First-principles data

| Compound | Symmetry | Case | Functional | Remark | Result |
|---|---|---|---|---|---|
| TiTa2Ru4Al(110) surface | P4/mmm, No. 123 | 10.9 Å slab | DFT-PBEsol | - | E_surf 2.52 J/m2 |
| Sc2RuZn2(101) surface | I4/mmm, No. 139 | 12.6 Å slab | r2SCAN+SOC | doubtful: it includes the strain energy of another functional's geometry | E_surf 1.88 J/m2 |
| ordered BaSe0.5Te0.5(11-20) surface | R-3m, No. 166 | 4.8 Å slab | DFT-r2SCAN | - | ionization energy 4.50 eV |
| NbCoAl | Amm2, No. 38 | neutral niobium vacancy (V(Nb)) (next to 7 Al, 5 Co and 4 Nb), calculated in a cell of 36 atoms | DFT-r2SCAN | - | DOS within ~0.4 eV of EF 0.858 states/eV per atom |
| Ce2GeBr2 | P-3m1, No. 164 | - | rev-vdW-DF2 | - | magnetization M 0.36 μB per atom |
| MgSc2MoO6 | R3, No. 146 | - | DFT-PBEsol | - | maximum atom-resolved spin moment 1.113 μ_B |
| TlCrOsO6 | P312 | (11-20) surface, 5.1 Å film | DFT-PBEsol | - | maximum atom-resolved spin moment 0.798 μ_B |
| Ca3Ni2Zn2Sb4 | P-3m1, No. 164 | neutral antimony vacancy (V(Sb)) (4-fold site), calculated in a cell of 33 atoms | DFT-HSE06 | - | DOS within ~0.4 eV of EF 0.369 states/eV per atom |
| Sr2AlInBi4 | Pmma | - | MACE-MPA-0 (machine-learned potential) | - | enthalpy of formation -0.37 eV/atom |
| HfTa2Nb2 | - | (0001) film, about 10 Å thick (on the ordered crystal's own axes) | DFT-PBEsol | - | DOS within ~0.2 eV of EF 1.429 states/eV per atom |
| SnO2 | C2/m | - | DFT-r2SCAN | - | mean nearest-neighbour (NN) distance of tin for a coordination number of 6 2.072 Å |
| stannite Cu2CoSnSe4 | - | bismuth-for-tin substitution (Bi(Sn)), 1-in-4 replacement | DFT (LDA) | - | calculated energy separation between the highest filled and lowest empty states 0.000 eV |